Formula  System  Functional  Remark  Stable charge across the gap of monolayer MoS2 [e]
V_O near the interface of amorphous HfO2 deposited on monolayer MoS2  a-HfO2 side, 6.1 Å from interface 1, site with 3 Hf nearest neighbors  HSE06+D3(BJ)  one site in one model; shallow levels aren't counted; includes a wider rearrangement of the stack; a lower structure may be missing  2